DFT results

cubic lithium fluoride (LiF) [Fm-3m], cleavage along the (111) plane, complementary Li- and F-terminated surfaces, initial interplanar distance 1.15 Å at the cleavage plane by PBEsol on rescaled r²SCAN geometries (remark: not checked against measurements; may be of another magnetic state) => σ_max of the rigid traction–separation curve (estimated at the r²SCAN peak position) 43.9 GPa
one Sr interstitial in porous carbon-doped oxide (SiCOH) with a methyl-to-Si ratio of 2/3, q = +2, EF = Eg/2 above the VBM, average of the lowest-energy sites of all cells by DD-PBE0 on r²SCAN geometries (remark: not checked against measurements; the glass is a bond-switching model) => solution energy relative to a free strontium atom -4.28 eV
layered hexagonal (held flat) AlN with Ca on 16.7% of the cation sites and Si on 16.7% of the cation sites, clamped to the wurtzite phase's (0001) plane at -1% biaxial strain, one quasi-random Al32Ca8Si8N48 cell by HSE06 on r²SCAN+rVV10 geometries (remark: not checked against measurements) => total energy difference with respect to the wurtzite-phase film 534.1 meV per formula unit
carbon diffusion along the (001) Σ5 twist boundary in fcc Ir by r²SCAN (remark: this method missed its lab check) => C_i migration barrier, [310] direction 1.23 eV, C_i migration barrier, [-130] direction 1.23 eV
cubic aluminum monophosphide (AlP) [F-43m], [111] tensile deformation with full transverse and shear relaxation by RPBE => tensile stress (true) at 15% extension 15.2 GPa, tensile stress (true) at 16.4% extension 15.4 GPa, tensile stress (true) at 17.5% extension 15.3 GPa, tensile stress (true) at 18.8% extension 14.9 GPa, tensile stress (true) at 20% extension 14.4 GPa
amorphous indium-zinc oxide (1:3 In:Zn), Zn atom (bonded to 4 O; 3.46 Å from the defect) at interstitial H (charge -1; as H on metal; nearest metals Zn at 1.6 Å, Zn at 1.7 Å, Zn at 2.7 Å, In at 2.9 Å and Zn at 3.2 Å) by HSE06 on r²SCAN geometries (remark: such values missed their lab check; a learned potential made the glass; usually not the lowest form at this charge; includes a lasting rearrangement of the glass) => nuclear quadrupole coupling constant C_Q of ⁶⁷Zn 16.7 MHz
(CH3)2NNH2 on CO-precovered Mo(110) (10.7 CO/nm²), 1.12 nm² surface supercell by rev-vdW-DF2 => shortest N-Mo distance (adsorbate N, surface Mo) 2.31 Å, longest C-N bond length in the adsorbate 1.49 Å, adsorbate N–N bond length 1.47 Å
iPrOH adsorbed on Si(100)-(2×1), with one F on each dimer atom, adsorbed as the whole molecule, 0.85 per square nanometre by r²SCAN+rVV10 => Bader charge on the adsorbate (net, positive for electron loss) 0.06 e, VL shift upon adsorption -0.82 eV
Ge(100)-(2×1):H with one H per dimer atom, etch step (*Ge)2GeH2 → the surface without it + GeH2(g) (GeH2 leaving; once the site has reacted with 1 H2), 1.28 nm² supercell by r²SCAN+rVV10 (remark: this method missed its lab check on barriers; a lower path may exist; no saddle was found) => ΔE‡ 3.99 eV
CH4 adsorbed on fluorinated monoclinic ZrO2(001) with 7.5 bridging F per nm², adsorbed as the whole molecule, 0.93 per square nanometre by rev-vdW-DF2//r²SCAN+rVV10 (remark: not checked against measurements) => energy of adsorption, negative when adsorption is favorable -0.20 eV
diamond(111), with one H on each top C atom, after replacing 4.6 H per nm² by F, surface unit cell of 0.88 nm² by r²SCAN+rVV10 (remark: this method missed its lab check on level shifts) => valence band maximum of the slab's upper half relative to vacuum -5.11 eV, E_CBM − E_vac for the slab's top half -0.55 eV
a-InGaZnO4, reaction Ga-O + NH3 → Ga-NH2 + H-O of one molecule with one Ga-O bond, lowest of all such bonds tested by r²SCAN on r²SCAN+rVV10 geometries (remark: barely checked against measurements; a learned potential made the glass; probably about 0.2 eV too low, to judge by coupled cluster on molecules; the search is unsure in glasses with a metal) => ETS (vs. free gas + empty glass) 0.52 eV
amorphous InGaZnO_x (In/Ga/Zn molar ratio 1/4/1), Zn atom (neighbours O at 1.94, 1.98, 2.01 and 2.10 Å; nearest metal Ga at 2.90 Å; 2.41 Å from the defect) at interstitial H (charge +1; as a hydroxyl; nearest metals Zn at 2.4 Å, In at 2.7 Å, In at 2.8 Å, Zn at 2.9 Å and Ga at 3.2 Å) by LAK ΔSCF on r²SCAN geometries (remark: not checked against measurements; a learned potential made the glass; without the cell's charged background, about 0.2 eV higher per unit of positive charge) => Zn 2p core-level binding energy shift relative to the Zn average in the defect-free film 0.61 eV
amorphous In-Zn oxide (In:Zn = 1:2), O atom (bonded to 2 In and 2 Zn; 3.07 Å from the defect) at an O vacancy holding one H (charge -1; as H on metal; the missing O was bonded to 5 Zn; nearest metals Zn at 1.8 Å, Zn at 1.9 Å, Zn at 2.1 Å, Zn at 2.2 Å and Zn at 2.3 Å) by r²SCAN (remark: such values missed their lab check; a learned potential made the glass; it may ionize in a larger cell; metals trap two of the electrons, and in HSE06 such forms are almost never as stable as charge +1) => C_Q(¹⁷O) -2.42 MHz, electric-field-gradient (EFG) asymmetry η 0.82
protolytic equilibrium [Ru(C2O4)(H2O)4] ⇌ [Ru(C2O4)(OH)(H2O)3]⁻ + H⁺ in aqueous medium, ligand, in any protonation state: oxalate by ωB97M-V/SMD//B3LYP-D4 with 12 explicit outer waters (remark: this method missed its lab check; the method's mean absolute error on like measurements is 1.6 log units) => −log Ka at 25 °C 9.4, standard Gibbs free energy change for the reaction at 25 °C 53.9 kJ/mol
Hf0.5Zr0.5O2:Sc,P (9.38 and 9.38 cat%, respectively) in the monoclinic P21/c phase, zero stress, one Hf13Zr13Sc3P3O64 special quasirandom structure (SQS) by r²SCAN+rVV10 => monoclinic angle β 101.1 degrees, cell volume normalised by the number of cation sites 34.99 Å3